* La8AgCu2 (110) surface (space group #12), 14.9 Å slab: r²SCAN mean distance to the nearest neighbour 2.943 Å, distance between the film's outermost nuclei 14.41 Å, shortest distance between two atoms 2.802 Å
* V8Au (100) surface (space group #139), 8.9 Å slab: r²SCAN (remark: doubtful) mean distance to the nearest neighbour 2.562 Å, distance between the film's outermost nuclei 7.561 Å, shortest distance between two atoms 2.524 Å
* Pt2GeSn (space group Pmmn), (001) surface, 13.7 Å film: r²SCAN mean distance to the nearest neighbour 2.581 Å, distance between the film's outermost nuclei 12.45 Å, shortest distance between two atoms 2.489 Å
* A-type Y2O3 (space group P-3m1), (10-11) surface, 22.1 Å film: HSE06 mean distance to the nearest neighbour 2.206 Å, distance between the film's outermost nuclei 21.07 Å, shortest distance between two atoms 2.023 Å
* Hf4CuP (101) surface (space group #124), 4.0 Å slab: r²SCAN mean distance to the nearest neighbour 2.634 Å, distance between the film's outermost nuclei 2.611 Å, shortest distance between two atoms 2.540 Å
* Ag4CuIn (010) surface (space group #38), 5.9 Å slab: r²SCAN mean distance to the nearest neighbour 2.660 Å, distance between the film's outermost nuclei 4.687 Å, shortest distance between two atoms 2.430 Å
* TiPd4Al3 (11-20) surface (space group #166), 10.9 Å slab: r²SCAN mean distance to the nearest neighbour 2.597 Å, distance between the film's outermost nuclei 8.890 Å, shortest distance between two atoms 2.541 Å
* TiAs (001) surface (space group #198), 7.5 Å slab: r²SCAN mean distance to the nearest neighbour 2.468 Å, distance between the film's outermost nuclei 5.618 Å, shortest distance between two atoms 2.395 Å